Ti [C2/m]; LDA (VWN); density of states within about 0.4 eV of the Fermi energy: 1.525 states/eV per atom